Computed values

We ran r2SCAN on r2SCAN+rVV10 geometries on an unsupported (001) nanosheet comprising 6 cationic layers of m-HfO2 (P21/c) (2×1 cell, bare, doped with 1 Zr for Hf per 53 Å² cell, dopants in the middle layers) (remark: not checked against measurements) and found that its solution energy (taking up monoclinic ZrO2 and giving off monoclinic HfO2) is 0.002 eV per Zr and its magnitude of the change on doping in the vacuum-level step is 0.01 eV.

When a free-standing (101) film of 6 cation layers cut from anatase (I41/amd) TiO2 (2×1 cell, bare, doped with 1 Zr for Ti per 39 Å² cell, dopants in the middle layers) is calculated with r2SCAN+rVV10 (remark: not checked against measurements), the solution energy (taking up monoclinic ZrO2 and giving off rutile TiO2) is 0.634 eV per Zr and the magnitude of the change on doping in the vacuum-level step is 0.07 eV.